Calculated properties

We ran SevenNet-0 (machine-learned potential) on WCrSiN [Pmm2] (remark: doubtful: it relaxed to a cell whose proportions differ from the given one's by over 8%) and found that its volume per atom is 12 Å3/atom.
When K2BiSbTe4 [C2/m] is calculated with PET-OMat-S (machine-learned potential), the volume per atom is 37 Å3/atom.